[BLYP] BaYF₅ (space group No. 123), under biaxial strain of -1.5% in the (001) plane: energy relative to the unstrained cell = 4.008 meV/atom, mean in-plane stress, positive in tension = -2.883 GPa
[r2SCAN meta-GGA] SnGeSi (space group No. 156), under biaxial strain of -2% in the (0001) plane: energy relative to the unstrained cell = 9.997 meV/atom, mean in-plane stress, positive in tension = -3.236 GPa, density of states within about 0.2 eV of the Fermi level = 0.022 states/eV per atom
[MACE-MPA-0 (machine-learned potential)] MgCdZn₂O₄ (space group No. 119), under biaxial strain of +1% in the (001) plane: energy relative to the unstrained cell = 1.182 meV/atom, mean in-plane stress, positive in tension = 1.677 GPa
[DFT (PBEsol)] In₃Ga₂P₄Sb (space group No. 8), +2.25% shear deformation between [100] and [010]: energy relative to the unstrained cell = 1.071 meV/atom, shear stress = 0.615 GPa
[MS-PBEl] ZrFeRhGa (space group No. 216), under biaxial strain of +0.75% in the (001) plane: energy relative to the unstrained cell = 1.665 meV/atom, mean in-plane stress, positive in tension = 2.550 GPa
[r2SCAN meta-GGA] calcia (CaO) (space group No. 194), under biaxial strain of +0.75% in the (0001) plane: energy relative to the unstrained cell = 1.333 meV/atom, mean in-plane stress, positive in tension = 2.044 GPa
[N12] In₃BN₃P (space group No. 156), +2% biaxial strain in (112̄0), no Poisson relaxation: energy relative to the unstrained cell = 11.25 meV/atom, mean in-plane stress, positive in tension = 6.204 GPa
[PET-MAD-S 1.6 (machine-learned potential)] Ag2Cu3Al2 (space group C2/m), -3% uniaxial strain along [001]: energy relative to the unstrained cell = 2.244 meV/atom, uniaxial stress, positive in tension = -1.666 GPa